compound, case, method, remark, 0 K thermochemical limit for the reaction [eV]
gas-phase dissociative ionization e⁻ + Mo(OMe) → Mo⁺ + OCH3 + 2 e⁻, -, B2GP-PLYP-D3(BJ)//ωB97X-D3(BJ), not checked against measurements, 10.11
electron-induced ion-pair dissociation of gaseous W(CO)3(N2) into N2⁺ and W(CO)3⁻, -, B2GP-PLYP-D3(BJ)//ωB97X-D3(BJ), not checked against measurements, 14.84
H atom elimination from Sn(O)H upon gas-phase electron capture to leave the SnO⁻ anion, -, PBE0-D3(BJ)//ωB97X-D3(BJ), not checked against measurements, 0.15
"e + SiHBrI → I + SiHBr+ + 2e (dissociative ionization, gas phase)", -, B2GP-PLYP-D3(BJ)//ωB97X-D3(BJ), not checked against measurements, 10.84
gas-phase dissociative electron attachment e⁻ + AsH2(OMe) → AsH2⁻ + OCH3, -, CCSD(T)//ωB97X-D3(BJ), not checked against measurements, 1.65
gas-phase ion-pair formation e⁻ + ZnMe(StBu) → ZnMe⁺ + StBu⁻ + e⁻, -, PBE0-D3(BJ)//ωB97X-D3(BJ), not checked against measurements, 8.79
gas-phase dissociative electron attachment e⁻ + La(iPrCp) → La⁻ + iPrCp, -, PBE0-D3(BJ)//ωB97X-D3(BJ), not checked against measurements; a ground state's spin is unsure; an atom's spin-orbit lowering may be too small, 3.62
the gas-phase dissociative electron attachment e⁻ + WOCl4(NHMe2) → WOCl3(NHMe2) + Cl⁻, -, ωB97M-V//ωB97X-D3(BJ), not checked against measurements, -1.40
I atom elimination from SiF2I upon gas-phase electron capture to leave the SiF2⁻ anion, -, B2GP-PLYP-D3(BJ)//ωB97X-D3(BJ), not checked against measurements, 0.93
Cl⁻ + NF⁺ ion-pair channel of gas-phase NFCl under electron impact, -, ωB97M-V//ωB97X-D3(BJ), not checked against measurements, 10.66
the gas-phase dissociative electron attachment e⁻ + BMe3 → BMe2 + CH3⁻, -, r2SCAN-D4//ωB97X-D3(BJ), not checked against measurements, 4.20
gas-phase dissociative ionization e⁻ + GaMe2(CF3) → GaMe2 + CF3⁺ + 2 e⁻, -, B2GP-PLYP-D3(BJ)//ωB97X-D3(BJ), not checked against measurements, 12.33
gas-phase dissociative electron attachment e⁻ + Ir(MeCp) → Ir⁻ + MeCp, -, PBE0-D3(BJ)//ωB97X-D3(BJ), not checked against measurements, 1.43
dissociative electron attachment to gas-phase WOCl4(OH2) yielding Cl⁻ and WOCl3(OH2), -, PBE0-D3(BJ)//ωB97X-D3(BJ), not checked against measurements, -0.90
gas-phase EI fragmentation pathway MoO(NH2) + e⁻ → [MoO]⁺ + NH2 + 2e⁻, -, CCSD(T)//ωB97X-D3(BJ), not checked against measurements; some of this molecule's thresholds have a large triples correction; a ground state's spin is unsure, 11.46
gas-phase ion-pair formation e⁻ + Ru(PhEt) → Ru⁻ + PhEt⁺ + e⁻, PhEt: ethylbenzene, ωB97M-V//ωB97X-D3(BJ), not checked against measurements; an atom's spin-orbit lowering may be too small, 9.57
gas-phase dissociative ionization e⁻ + Ta(NtBu)Cl3 → Ta(NtBu)Cl2 + Cl⁺ + 2 e⁻, -, B2GP-PLYP-D3(BJ)//ωB97X-D3(BJ), not checked against measurements, 17.89
the gas-phase dissociative electron attachment e⁻ + C2F2 → CF⁻ + CF, parent molecule: difluoroacetylene, ωB97M-V//ωB97X-D3(BJ), not checked against measurements, 4.42
the gas-phase dissociative electron attachment e⁻ + Ta(OEt)4 → Ta(OEt)3 + OEt⁻, -, ωB97M-V//ωB97X-D3(BJ), not checked against measurements, 2.17
the gas-phase dissociative electron attachment e⁻ + SiHF → SiH + F⁻, -, r2SCAN-D4//ωB97X-D3(BJ), not checked against measurements, 2.76
dissociative electron attachment to gas-phase WI3 yielding I⁻ and WI2, -, r2SCAN-D4//ωB97X-D3(BJ), not checked against measurements, 0.12
gas-phase dissociative electron attachment e⁻ + PH2Et → PHEt + H⁻, -, PBE0-D3(BJ)//ωB97X-D3(BJ), not checked against measurements, 2.73
gas-phase dissociative ionization e⁻ + GeH3Ph → GeH3 + Ph⁺ + 2 e⁻, -, B2GP-PLYP-D3(BJ)//ωB97X-D3(BJ), not checked against measurements, 11.97
appearance of I⁺ from gaseous BeI2 under electron impact (co-products: BeI + 2 e⁻), -, PBE0-D3(BJ)//ωB97X-D3(BJ), not checked against measurements, 14.30